First-principles data

With PET-OMat-S+D3(BJ) (machine-learned potential), we obtain for GeF₄ (I4̄3m) (remark: without LO-TO splitting) a highest optical phonon frequency at Γ of 708 1/cm.

With DFT (PBEsol), we obtain for AlB2-type TiB₂ a ΔE_f of -1.13 eV per atom. As measured, it has a formation enthalpy of -323.8 kJ/mol (298 K).